Simulation summary

1. trigonal H3 I1 Sr2 (P3̄m1, No. 164), tellurium substitutional on iodine (Te_I), 1 in 4: PBE (remark: doubtful) substitutional energy 1.50 eV
2. monoclinic Ge1 N4 Si2(010) surface (P2₁/m, No. 11), 7.4 Å film: HSE06@PBE computed band-gap energy 2.34 eV
3. CdSb-type zinc monoarsenide: SCAN computed lowest direct band-gap energy E_dir 0.855 eV
4. layered lithium niobite(112̄0) surface, 5.8 Å film: PBE EA 2.40 eV
5. VO2(B) (C2/m), (001) surface, 6.2 Å film: PBE average distance from each atom to its closest neighbor 1.822 Å, distance between the top and bottom atomic planes of the slab 4.248 Å, shortest interatomic distance 1.751 Å
6. monoclinic Ge2 Hf1 N4 (Cc, No. 9), carbon substitutional on nitrogen (C_N) (site 4 of 4), 1 in 16: PBEsol length of lattice vector a 6.445 Å, unit cell dimension b 9.899 Å, cell parameter along the c axis 5.887 Å, avg. dopant–NN distance (3 neighbors) 1.955 Å, change in average atomic volume 0.975 %
7. tetragonal La2 Ni1 S4 (I4/mmm, No. 139): PBE (remark: without LO-TO splitting) highest-frequency Γ mode without LO–TO splitting 274 1/cm
8. tetragonal Fe1 Pd1 Si2 Zr1(100) surface (I4̄m2, No. 119), 7.7 Å film: PBEsol (remark: doubtful) work function Φ 4.19 eV
9. rhombohedral B1 Hf8 N3 O4 (R3̄m, No. 166): PBEsol density of electronic states g(E) within roughly 0.4 eV on either side of the Fermi level 0.327 states/eV per atom
10. Ta2AsPO10 (C2): r2SCAN alloy formation enthalpy from the C2/c parent compounds TaPO₅ and TaAsO₅ 4.187 meV per atom
11. IrPtRh2Ni2Al6 (I4mm): PBEsol computed band-gap energy 0.00 eV
12. rhombohedral sodium yttrium oxide(112̄0) surface (R3̄m, No. 166), 3.4 Å film: PBE computed lowest direct band-gap energy E_dir 2.604 eV
13. orthorhombic Nb2 O8 Ta1 V1 (Cmm2, No. 35), neutral oxygen vacancy (Vac_O) (site 4 of 4), 24-atom cell: r2SCAN density of electronic states g(E) within roughly 0.4 eV on either side of the Fermi level 0.342 states/eV per atom, spin polarization around the Fermi energy 30.24 %, total magnetization of the cell 6.056 μB, largest single-site spin moment (m_max) 2.463 μB
14. diaspore (HAlO2) (Pnma), (010) surface, 7.1 Å film: TPSS EA 2.31 eV
15. monoclinic Al1 B2 Mn1 V1 (C2/m, No. 12): PBEsol heat of formation -0.60 eV per atom
16. orthorhombic La4 O4 Se3 (Amm2, No. 38), neutral lanthanum vacancy (V_La) (site 2 of 3), 33-atom cell, from the pure elements: r2SCAN (remark: doubtful: it includes the strain energy of another functional's geometry) defect formation enthalpy ΔHf 10.74 eV
17. monoclinic Hf2 S6 Zr1 (C2/m, No. 12): SCAN computed band-gap energy 1.05 eV
18. CoPtNi (I4mm), neutral Pt-on-Ni antisite, 27-atom cell: WC density of electronic states g(E) within roughly 0.4 eV on either side of the Fermi level 1.127 states/eV per atom, spin polarization around the Fermi energy -56.83 %, total magnetization of the cell 25.3 μB, largest single-site spin moment (m_max) 1.833 μB
19. CuGaS2 (P3m1), (11-20) surface, 5.6 Å film: LDA (remark: doubtful: it includes the strain energy of another functional's geometry) surface energy per unit area 0.55 J/m^2
20. monoclinic Ge1 Sb2 Se1 Te3 (Cm, No. 8), two-dimensional (2D) nanosheet, 2 layers: rev-vdW-DF2 (remark: doubtful) work function Φ 4.72 eV
21. tetragonal Al1 Ga1 Sb2 (P4̄m2, No. 115): HSE06@PBE computed largest gap near EF 1.058 eV, computed electronic gap between occupied and empty levels 1.058 eV
22. Co3NiSi8 (Pm-3m), Ga substituting for Si, 1 in 16: r2SCAN length of lattice vector a 5.341 Å, avg. dopant–NN distance (4 neighbors) 2.365 Å, change in average atomic volume 1.065 %
23. NbSiC2 (P63mc), (11-20) surface, 4.8 Å film: PBE work function Φ 4.06 eV
24. monoclinic Al1 As2 Ga2 In1 Sb2 (Pm, No. 6): PBEsol D_calc 5.184 g cm⁻³, average distance from each atom to its closest neighbor 2.542 Å, length of lattice vector a 6.992 Å, unit cell dimension b 4.217 Å, cell parameter along the c axis 7.329 Å, lattice parameter β (conventional cell) 90.24 degrees
25. InAl4Sb5 (Cm), neutral Al vacancy (site 2 of 4), 30-atom cell, from the pure elements: PBE (remark: doubtful) defect formation enthalpy ΔHf 2.45 eV
26. orthorhombic Cu1 In1 O4 Sn1 (Imma, No. 74): PBEsol density of electronic states g(E) within roughly 0.4 eV on either side of the Fermi level 0.220 states/eV per atom, spin polarization around the Fermi energy -29.62 %, largest single-site spin moment (m_max) 0.201 μB
27. orthorhombic Bi2 In1 Tl1 (Pmma, No. 51): PBEsol average volume per atom 29.3 Å³/atom
28. orthorhombic Br1 Cl5 Cs2 Ge1 Sn1 (Pmmm, No. 47): PET-OMat-S (machine-learned potential) average volume per atom 34.0 Å³/atom
29. tetragonal Al5 Cu2 Nb2 Rh5 (P4mm, No. 99), tin substitutional on aluminum (Sn_Al) (site 4 of 5), 10% Sn: r2SCAN (remark: doubtful: the average over energy may be far from the value at the Fermi level itself, and can even change the other way) density of electronic states g(E) within roughly 0.4 eV on either side of the Fermi level 0.410 states/eV per atom
30. cubic Ag3 Fe1 (Pm3̄m, No. 221): MACE-MPA-0 (machine-learned potential) (remark: not the ground state) bulk modulus B 95 GPa
31. Heusler VMn₂Al(110) surface, 4.1 Å film: PBEsol (remark: doubtful) work function Φ 4.64 eV
32. monoclinic Mo2 Se1 Te3 (Pm, No. 6): LDA (remark: doubtful: it includes the strain energy of another functional's geometry) heat of formation -0.30 eV per atom